DFT results

r2SCAN meta-GGA run on Σ43 (335)[1-10] symmetric tilt grain boundary in rock-salt TiN finished: shortest nitrogen-nitrogen distance = 2.29 Å, shortest N–Ti interatomic distance = 1.96 Å, shortest titanium-titanium distance = 2.56 Å